First-principles data

At the WC level, the (11-20) surface of RbSbTe2 (space group #160) (6.7 Å thin film) shows an EA of 3.2 eV.
At the LDA level, the (100) surface of Ca2MgSe3 (space group #71) (8.1 Å thin film) shows an EA of 3.6 eV.
According to OFR2, the (110) surface of AgCl (space group P42/mnm) (17.5 Å film) (remark: doubtful: the cells may differ in a second way, such as a distortion that only some of them made, so their differences needn't come from the stated change) has an EA of 4.6 eV. Measurements on AgCl (Fm-3m) find an electron affinity of 3 eV.
According to LDA, an I substitutional on Cl (I_{Cl}) in a sheet of ScOCl (1-in-8 replacement) (remark: doubtful) has an EA of 4.3 eV.
At the r2SCAN level, the (010) surface of CoPTe (space group Pca21) (11.6 Å film) shows an EA of 4.6 eV.
At the HSE06 level, the (010) surface of Sr2YSbO6 (space group P21/c) (8.8 Å film) shows an EA of 2.7 eV.
According to rVV10, a freestanding sheet of In2Te5 (space group #12) (3-layer) has an EA of 4.4 eV.
According to LDA+U, the (010) surface of LiMnF4 (space group #14) (11.6 Å thin film) has an EA of 6.0 eV.
At the HSE06 level, the (100) surface of ordered Si0.5Ge0.5 (space group #58) (H-capped slab of thickness 11.1 Å) shows an EA of 3.3 eV.
According to sX-LDA, the (010) surface of YAlN2 (space group Pna21) (10.5 Å film) has an EA of 1.9 eV.
At the PBEsol level, the (100) surface of Cs2AsF5 (space group #107) (6.6 Å thin film) shows an EA of 1.6 eV.
At the HSE06 level, the (010) surface of Ag2HgGeS3Se (space group #8) (7.9 Å thin film) shows an EA of 4.3 eV.
At the PBEsol level, the (11-20) surface of Lu2O2Se (space group #194) (7.4 Å thin film) shows an EA of 2.8 eV.
According to PBEsol, the (100) surface of Cu2SiSSe2 (space group #36) (11.4 Å thin film) has an EA of 3.7 eV.
According to LAK, the (110) surface of half-Heusler ScNiSb (12.8 Å thin film) has an EA of 3.7 eV.
At the HSEsol level, a sheet of GeAs2 (space group Pbam) (2 layers) shows an EA of 3.9 eV.
At the r2SCAN level, the (110) surface of Cs2KRhF6 (space group Fm-3m) (6.4 Å film) shows an EA of 2.1 eV.
At the MVS level, the (10-11) surface of MgCu2Se2 (space group #166) (10.0 Å thin film) shows an EA of 3.9 eV.
According to HSEsol, the (101) surface of U2N2Te (space group I4/mmm) (3.7 Å film) (remark: doubtful) has an EA of 1.9 eV.
According to vdW-DF3-opt1, the (110) surface of Rb2PdF3Cl (space group #38) (5.3 Å thin film) has an EA of 3.5 eV.
At the PBEsol level, the (100) surface of KCdAs (space group #129) (11.3 Å thin film) shows an EA of 3.2 eV.
According to r2SCAN, the (110) surface of SrMoF6 (space group #87) (8.7 Å thin film) has an EA of 4.9 eV.
According to HLE16, the (100) surface of Ca4GeS5 (space group #79) (8.9 Å thin film) has an EA of 2.3 eV.
At the r2SCAN+SOC level, the (11-20) surface of CsIF6 (space group #148) (4.1 Å thin film) shows an EA of 3.6 eV.